DFT results

| formula | space group | case | method | volume [A^3/atom] |
|---|---|---|---|---|
| tetragonal Ti-Fe compound Ti4Fe | I4/m | (001) biaxial strain, ε = +0.8% | BEEF-vdW | 16 |
| hexagonal LiIBr2 | P6_3/mmc | under uniaxial strain of +1% in the [1-100] direction | MACE-MPA-0 (machine-learned potential) | 31 |